{"compound": "Ca3Pd2Sb3", "space_group": "Cmcm", "system": "121Sb Mössbauer spectrum", "method": "r²SCAN", "mean IS (vs. InSb) [mm/s]": 1.10}